r2SCAN+rVV10 on rescaled rev-vdW-DF2 geometries run on adsorbed H on the stepped (211) face of Rh, 1.4 hydrogen atoms per square nanometre, energetically most favourable site (remark: the same calculation in rev-vdW-DF2 missed its lab check on pure metals; the slab may have a lower magnetic state) finished: adsorption energy (H taken from gaseous ½ H2, negative if exothermic) = -0.70 eV
RPBE-D3(0) on r2SCAN+rVV10 geometries run on one Kr atom on free-standing monolayer h-BN with a 16-atom hole (four rings, fused as in pyrene) whose 10 rim atoms each carry one H, the defect, once relaxed, is different on its two sides, one of which is termed upper (remark: r2SCAN+rVV10 missed its lab check on the few such cases measured) finished: adsorption energy (in its physisorption well on the way in from above, negative if bound) = -0.150 eV
RPBE-D3(0) on r2SCAN+rVV10 geometries run on one Ne atom on free-standing graphene with a four-atom hole (one C and its three neighbours) (remark: r2SCAN+rVV10 missed its lab check on the few such cases measured) finished: adsorption energy (in its physisorption well, negative if bound) = -0.026 eV
rev-vdW-DF2 run on atomic O on the stepped Ir(211) surface, 1.4 O atoms/nm², most stable site (remark: this method missed its lab check on pure metals) finished: adsorption energy (O taken from gaseous H2O minus H2, negative if exothermic) = -0.23 eV
r2SCAN+rVV10 on rescaled rev-vdW-DF2 geometries run on atomic P on the Al-terminated NiAl(100) surface, 1.5 P atoms/nm², most stable site (remark: the same calculation in rev-vdW-DF2 missed its lab check on pure metals; the clean slab may be magnetic) finished: adsorption energy (P taken from gaseous PH3 minus 3/2 H2, negative if exothermic) = -2.08 eV
r2SCAN+rVV10 run on one Kr atom on free-standing monolayer 1H-MoS2 with a hole of one ring (three Mo and three S columns) (remark: r2SCAN+rVV10 missed its lab check on the few such cases measured; the empty sheet may be in a higher spin state) finished: adsorption energy (in its physisorption well, negative if bound) = -0.410 eV
BEEF-vdW on rescaled rev-vdW-DF2 geometries run on P adsorbed on Ti(0001), 1.9 phosphorus atoms per square nanometre, energetically most favourable site (remark: the same calculation in rev-vdW-DF2 missed its lab check on pure metals; magnetic, but relaxed without spin) finished: adsorption energy (P taken from gaseous PH3 minus 3/2 H2, negative if exothermic) = -2.24 eV
RPBE-D3(0) on r2SCAN+rVV10 geometries run on one H₂S molecule on a free-standing h-BN monolayer with a pore of four hexagons fused like pyrene (16 atoms removed), each of the 10 pore-edge atoms saturated by one H, the defect, once relaxed, is different on its two sides, one of which is termed upper (remark: r2SCAN+rVV10 missed its lab check on the few such cases measured) finished: adsorption energy (in its physisorption well on the upper side, negative if bound) = -0.340 eV